Crystal & Symmetry & System & Method & Remark & Electron affinity [eV] & measured \\
\hline
Al4P2AsSb & Cm & (010) surface, 8.1 Å film & PBEsol & - & 4.31 & - \\
ordered Si0.5Sn0.5 & Amm2, orthorhombic & (010)-oriented surface, hydrogen-terminated film, 15.0 Å thick & r2SCAN+D3(BJ) & - & 4.09 & - \\
low cristobalite (silica) & - & (100)-oriented surface, thickness t = 10.1 Å & PBE & - & 4.67 & SiO2 (amorphous): electron affinity = 0.9 eV (298 K) \\
ordered Hf0.5Zr0.5O2 & P2_1, monoclinic & (001)-oriented surface, thickness t = 10.6 Å & PBE & - & 1.64 & - \\
ordered Cd0.5Zn0.5O & P3m1, trigonal & (11-20)-oriented surface, thickness t = 3.4 Å & PBE & - & 4.41 & - \\
GaAl4P4As & R3m & (11-20) surface, 7.8 Å film & LDA & - & 4.50 & - \\
antimony telluride & Pnma, orthorhombic & 2D form, 2-layer slab & HSE06@PBE & - & 3.90 & - \\
In2Te2S & Cm & (010) surface, 4.3 Å film & r2SCAN+SOC & - & 3.68 & - \\
Mg2AsCl & R3m & (11-20) surface, 8.7 Å film & PBEsol & - & 4.42 & - \\
In2Ga2As3Sb & R3m & (11-20) surface, 8.5 Å film & PBEsol & - & 3.94 & - \\
gallium(II) sulfide & P-6m2, hexagonal & 2D form, 2-layer slab & LDA & - & 3.97 & - \\
cesium triiodide & Pnma, orthorhombic & (001)-oriented surface, thickness t = 10.5 Å & HSE06 & - & 3.94 & - \\
Ge2BiSb3Te8 & Pm, monoclinic & 2D form, 1L nanosheet & PBE & doubtful & 4.85 & - \\
ordered ZnSe0.2Te0.8 & I-4, tetragonal & (100)-oriented surface, thickness t = 14.2 Å & PBE & - & 3.94 & - \\
3C-SiC & F-43m & (110) surface, 4.7 Å film, hydrogen-capped & PBE & - & 2.52 & - \\
BiSbTe3 & P2/m, monoclinic & 2D form, 2-layer slab & PBE+D4 & - & 4.34 & - \\